{"compound": "OH-terminated monoclinic HfO2(-111) (2.3 terminal and 2.3 bridging OH nm⁻²)", "system": "bis(ethylcyclopentadienyl)ruthenium adsorbed on a full inhibitor layer of aniline (bound by aniline + OH* → C6H6N* + H2O; 4.6 per nm²), less one molecule per cell,, supercell area of 1.31 nm²", "method": "transition-state theory on ωB97M-V//r2SCAN+rVV10", "remark": "not checked against measurements; with estimated vibrations", "Arrhenius parameter Ea of molecular desorption at 250 °C [eV]": 0.84, "log10 of the rate coefficient for molecular desorption in s⁻¹ at 150 °C": 8.3, "log10 of the rate coefficient for molecular desorption in s⁻¹ at 250 °C": 10.2, "log10 of the rate coefficient for molecular desorption in s⁻¹ at 350 °C": 11.5}